{"formula": "baddeleyite (zirconia)", "case": "Mn on the Zr site (MnZr), charge -1, spin 2, about C1 symmetry, nucleus: Zr with 7 O at 2.05 to 2.28 Å, 3.13 Å from the atom with the most spin", "xc": "DD-PBE0 on HSE06 geometries", "remark": "not checked against measurements", "⁹¹Zr nuclear quadrupole coupling constant (NQCC) [MHz]": -24.4}
{"formula": "ordered Hf0.5Zr0.5O2", "sg": "Pc", "case": "Y–H defect pair (Y_Hf–H_i), polar orthorhombic phase, Hf and Zr in alternate (001) planes, charge -1, spin 1/2, about C1 symmetry, nucleus: Zr with 7 O at 2.10 to 2.30 Å and 1 H at 2.57 Å, with the most spin", "xc": "DD-PBE0 on HSE06 geometries", "remark": "not checked against measurements; this charge is never the stable one", "⁹¹Zr nuclear quadrupole coupling constant (NQCC) [MHz]": 31.7}